DFT results

formula & space group & system & functional & remark & result \\
\hline
Al$_2$PAs & Pmc2$_1$, No. 26 & at 2 GPa & HSE06 & - & calculated band-gap energy 2.37 eV \\
CrAl & Pm-3m & - & GGA-PBEsol & not the ground state & magnetization M 1.31 Bohr magnetons per atom \\